Computed values

polar Pca2_1 Hf0.5Zr0.5O2(001) slab between the (110) faces of two molybdenum electrodes shorted together, 8 cation planes thick, ordered alloy, bcc Mo strained to fit the film, abrupt single-domain model, polarization counted from cubic fluorite, with Hf in place of all the outermost cations at its top interface, at the bottom electrode / PBEsol with a finer k-mesh on r2SCAN+rVV10 geometries (remark: the same calculation in r2SCAN+rVV10 missed its lab check; includes any change in the interface's bonding) / n-type Schottky barrier for P away from the electrode relative to P toward it -0.06 eV